1. ordered Mg0.5Zn0.5O (P3m1, #156), -2% equibiaxial strain in (10-10): DFT-PBEsol electron effective mass 0.30 m0